We ran DFT-PBEsol on a neutral Va_Te center (site 1 of 2) in Ge4SSeTe2 [R3m] (relative to the pure elements, supercell of 32 atoms) (remark: doubtful) and found that its defect formation energy is 2.2 eV.
When strontium orthovanadate [C2] is calculated with r2SCAN-L (remark: doubtful), the hole mass (harmonic mean over directions) is 2.231 m_e.